According to r2SCAN+rVV10, rhombohedral Ta₂Mo₂O₁₁ (R3̄m, No. 166) has a bulk modulus of 55 GPa.
At the r2SCAN level, a (110)-oriented cubic KCo₃Ru₄O₁₂ surface (Im3̄, No. 204) shows an E_surf of 1.4 J m-2.
At the r2SCAN+rVV10 level, Hg5GaP2O (P-1) shows a ΔEf of -0.4 eV/atom.
According to r2SCAN, triclinic LaMg₂GaO₅ (P1̄, No. 2) has a theoretical density of 5.62 g/cm^3, an energy relative to the most stable decomposition products of 78 meV atom⁻¹ and a cohesive energy (E_coh) of 5.60 eV/atom.
At the r2SCAN level, MoGa2B (Cmcm) shows a mean atomic volume of 13 A^3/atom.
At the PBEsol level, BaRhO3 (Pnma) shows a modulus of rigidity of 34 GPa and a Young's modulus of elasticity of 89 GPa.
At the r2SCAN level, ScCoAsTe (P3m1) shows a theoretical density of 5.72 g/cm^3, an energy relative to the most stable decomposition products of 178 meV atom⁻¹, a cohesive energy (E_coh) of 4.23 eV/atom and a density of states at the Fermi level of 0.28 per eV per atom.
At the r2SCAN level, orthorhombic BaAg₂MnO₆ (Pnma, No. 62) shows a mean atomic volume of 15 A^3/atom.
At the r2SCAN level, trigonal NbGe₆ (P3, No. 143) shows a theoretical density of 5.83 g/cm^3, an energy relative to the most stable decomposition products of 140 meV atom⁻¹, a cohesive energy (E_coh) of 4.24 eV/atom and a density of states at the Fermi level of 0.18 per eV per atom.
At the r2SCAN level, a (0001)-oriented hexagonal Nb₂Mn₃Be surface (P6₃/mmc, No. 194) shows a work function Φ of 3.8 eV.
According to PBEsol, orthorhombic Lu₄Co₄Tl₃Ga (Pmm2, No. 25) (remark: the magnetic order is undecided) has a largest local moment of 1.25 Bohr magnetons, a net magnetization of 0.00 T, a magnitude of the spin polarization at the Fermi level of 0.00 % and a ferromagnetic stabilization energy relative to the lowest competing magnetic order of -1 meV per magnetic atom.
At the r2SCAN level, Ta2MoC2 (P4/m) shows a theoretical density of 12.90 g/cm^3, an energy relative to the most stable decomposition products of 68 meV atom⁻¹, a cohesive energy (E_coh) of 7.85 eV/atom and a density of states at the Fermi level of 0.34 per eV per atom.
At the r2SCAN level, tetragonal KCuMnS₂ (I4̄m2, No. 119) shows a magnetization M of 0.0 Bohr magnetons per atom.
At the r2SCAN level, orthorhombic Ru₂IrO₅ (Pmn2₁, No. 31) shows a ΔEf of -1.0 eV/atom.
According to r2SCAN, triclinic SrInO₂(NO₂) (P1̄, No. 2) has a theoretical density of 4.83 g/cm^3 and an energy relative to the most stable decomposition products of 81 meV atom⁻¹.
According to HSE06+D3, triclinic SiN₂O₇ (P1̄, No. 2) has a theoretical smallest valence-to-conduction band separation at the same k-point of 3.40 eV and a theoretical density of 1.96 g/cm^3.
According to HSE06, Ag2MgI4 (I-42m) has a theoretical VBM–CBM gap of 3.4 eV.
At the HSE06 level, monoclinic Na₃ZnSn(PO₄)₃ (Cc, No. 9) shows a magnetization M of 0.0 Bohr magnetons per atom.
According to r2SCAN, Cu4ZnO3 (C2) has a magnetization M of 0.0 Bohr magnetons per atom.
According to r2SCAN+rVV10, triclinic Nb₂MoTe₄ (P1̄, No. 2) has a mean atomic volume of 24 A^3/atom.
At the r2SCAN+U level, monoclinic Cr₂VO₅ (C2/c, No. 15) shows a theoretical VBM–CBM gap of 1.3 eV.
At the r2SCAN level, hexagonal WBeB (P6̄m2, No. 187) shows a ΔEf of -0.3 eV/atom.
According to r2SCAN, a (310)-oriented tetragonal Fe₉Co₄ surface (I4/m, No. 87) has an E_surf of 2.8 J m-2.
According to r2SCAN, orthorhombic YZrIrO₆ (Pbca, No. 61) has a theoretical density of 7.25 g/cm^3, an energy relative to the most stable decomposition products of 51 meV atom⁻¹ and a cohesive energy (E_coh) of 6.39 eV/atom.